DFT results

a Si vacancy near the interface of nitrided SiO2 on Si(110), 2.7 Å into the Si from interface 1, at a site bonded to 4 Si by HSE (remark: one site in one model; one charge is only metastable; the defect moves or rebonds away from this site; includes a wider rearrangement of the stack; its rebonding leaves an atom further out short of a bond; this method missed its lab check) => Fermi energy relative to the Si VBM at which charge states 0 and -1 are equally stable 1.31 eV, (0/-1) charge transition level below the CBM of Si -0.18 eV, thermodynamic charge-state transition energy (0/-1) measured from the valence band top of amorphous SiO2 4.78 eV, trap depth below the conduction band of amorphous SiO2, 0/-1 transition 2.69 eV
an O vacancy with added 2 H near the interface of HfSiO4 on Si(001), 0.4 Å into the amorphous HfSiO4 from interface 1, the upper (001) face of Si against HfSiO4 by TASK (remark: one site in one model; one charge is only metastable; the passivant doesn't stay bonded at the defect; the same calculation in HSE06 missed its lab check) => Fermi energy relative to the Si VBM at which charge states +1 and 0 are equally stable -0.32 eV
V_N–2H complex near the Si3N4/Si(001) interface, 3.7 Å into the amorphous Si3N4 from interface 1 by HSE (remark: one site in one model; one charge is only metastable; the passivant doesn't stay bonded at the defect; this method missed its lab check) => Fermi energy relative to the Si VBM at which charge states +1 and 0 are equally stable 1.77 eV